compound	case	functional	remark	quadrupole coupling C_Q of ¹⁷O [MHz]
low-density amorphous structure of InGaZnO$_4$ at 4.75 grams per cubic centimetre	O atom (bonded to 3 In; 3.08 Å from the defect) at interstitial H (charge +1; as a hydroxyl; nearest metals Ga at 2.5 Å, In at 2.8 Å, In at 2.9 Å, In at 3.0 Å and In at 3.0 Å)	LAK on r2SCAN geometries	such values missed their lab check; a learned potential made the glass; includes a lasting rearrangement of the glass; the sign means little, as η is near 1	3.99